reaction Mo(PhEt)2(g) + 22/3 (CH3)2NNH2(g) → Mo(s) + 22/3 CH3NCH2(g) + 22/3 HCN(g) + 26/3 CH4(g), PhEt: ethylbenzene by CCSD(T) with measured sublimation enthalpies -> enthalpy change of the reaction at 298 K 0.86 eV
reaction Ru(acac)2(CO)2(g) → Ru(s) + 3 C2H2(g) + 6 CO(g) + 4 H2(g), acac: acetylacetonate by ωB97M-V with measured sublimation enthalpies (remark: this method missed its lab check) -> enthalpy change of the reaction at 298 K 11.78 eV
reaction Rh(EtCp)(chd)(g) + 9/4 CH3OH(g) → Rh(s) + 13/2 C2H4(g) + 9/4 CO(g), chd: 1,3-cyclohexadiene by ωB97M-V with measured sublimation enthalpies (remark: this method missed its lab check) -> enthalpy change of the reaction at 298 K 3.46 eV
the reaction ScCp3(g) + 63/5 Al(CH3)2Cl(g) → Al3Sc(s) + 33/10 AlCp(g) + 63/10 Al(CH3)Cl2(g) + 3/2 H2(g) + 87/5 CH3(g) by ωB97M(2) with measured sublimation enthalpies and rev-vdW-DF2's formation energy of the solid (remark: the same calculation in ωB97M-V missed its lab check) -> enthalpy change of the reaction at 298 K 36.11 eV